[r2SCAN+rVV10] Bi6GeSe10 (R-3m, rhombohedral) (remark: has imaginary modes): lowest phonon frequency ω_min (imaginary shown as negative) = -28 cm-1, maximum phonon frequency = 185 cm-1